DFT results

GaHo3O6(110) (Cmc21), O-terminated, with Ho beneath, from the bulk band edges / r²SCAN (remark: 4f levels left out) / valence band maximum below the vacuum level 5.67 eV